Calculated properties

When an In atom (bonded to 6 O; 2.79 Å from the defect) at interstitial H (charge -1; as a hydroxyl; nearest metals Ga at 2.5 Å, Ga at 2.7 Å, In at 2.8 Å, Ga at 3.2 Å and Zn at 3.2 Å) in amorphous InGaZnO4 is calculated with r²SCAN (remark: such values missed their lab check, which had only other elements; a learned potential made the glass; it may ionize in a larger cell; metals trap two of the electrons, and in HSE06 such forms are almost never as stable as charge +1; includes a lasting rearrangement of the glass), the QCC C_Q for In-115 is -189 MHz and the ηQ is 0.87.

When the reaction Hf-O-H* + SiCl4 → Hf-O-SiCl3* + HCl (next cycle's ligand exchange; following O-H* + HfCl4 → O-HfCl3* + HCl and then O-HfCl3* + H2O → O-HfCl2(OH)* + HCl and then O-HfCl2(OH)* + H2O → O-HfCl(OH)2* + HCl and then O-HfCl(OH)2* + H2O → O-Hf(OH)3* + HCl; the grafted Hf is bonded to one O and one OH of the surface) on low-cristobalite SiO2(101) with 4.9 single silanol groups per square nanometre (1.63 nm² surface cell) is calculated with transition-state theory on RPBE//r²SCAN+rVV10 (remark: r2SCAN+rVV10 missed its lab check on barriers), the log10 k (s⁻¹) for barrier crossing starting from an intermediate, 300 °C is 7.1 and the log10 k (s⁻¹) for barrier crossing starting from an intermediate, 400 °C is 7.9.